Formula, Case, Functional, Remark, In 1s BE shift (initial state only) vs. mean In BE of the defect-free film [eV], Initial-state ΔBE(In 1s) vs. the same atom without the defect [eV]
amorphous InGaZnO4, "In atom (bonded to 5 O and 1 H; to 6 O without the defect; 2.18 Å from the defect) at an O vacancy holding two H (charge +2; as one H on metal and a hydroxyl; the missing O was bonded to 3 In and 1 Zn; nearest metals In at 2.0 Å, In at 2.3 Å, In at 2.4 Å, Zn at 2.4 Å and Zn at 3.0 Å)", r2SCAN, "not checked against measurements; a learned potential made the glass; without the cell's charged background, about 0.2 eV higher per unit of positive charge; with the core hole its sign may differ", 0.18, 0.50